[HSE06] KLi2O3H3 in Cmcm, No. 63: theoretical least direct gap = 6.09 eV
[r2SCAN] Al5Ti2Sc(001) surface in I4/mmm, No. 139: surface energy = 1.6 J/m²
[a constant relaxation time in r²SCAN with spin-orbit coupling] BaGe2 in Pnma, temperature: 300, doping: 20: Seebeck coefficient with 10²⁰ electrons per cm³ at 300 K from the bands alone = -167 μV/K, Seebeck coefficient with 10²⁰ holes per cm³ at 300 K from the bands alone = 113 μV/K
[r2SCAN] Hf3MnN in Cmcm, (001) surface: surface energy = 1.9 J/m²
[r²SCAN+rVV10] LaCa3Sb3 in P213, No. 198: volume = 31 Å³ per atom
[r2SCAN] hexagonal NiMnGe: volume = 13 Å³ per atom
[r2SCAN] As4Se4 (arsenic monoselenide) in P21/c, No. 14: net magnetic moment = 0.0 μB per atom
[r2SCAN] Ga5Ni3Hf2(041) surface in Cmc21, No. 36, spin-unpolarized: surface energy = 1.7 J/m²